First-principles data

r2SCAN run on Co2Al2Ge (P-3m1) finished: formation energy per atom = -0.31 eV per atom
Boltzmann equation in PET-MAD, on a structure that the potential relaxed and DFT didn't run on enargite-type copper selenophosphate, temperature: 300 finished: relative weight of the Wigner coherence term in κ_lat at 300 K (BTE with an ML interatomic potential) = 5 %, relative weight of the four-phonon channel in the scattering of phonons that carry heat, from MLIP-based Boltzmann transport at 300 K = 11 %, phonon MFP at 50% of cumulative κ_L at 300 K from the Boltzmann transport equation with an MLIP = 74.4 nm
PBEsol run on CaPt3P (P4/nmm) finished: formation energy per atom = -0.88 eV per atom
r2SCAN run on BaAu2Sc2O5 (P4/mmm) finished: volumetric mass density = 7.88 g cm⁻³, ΔE vs. competing phases = 106 meV/atom, cohesive energy = 5.62 eV per atom, Fermi-level density of states = 0.03 per eV per atom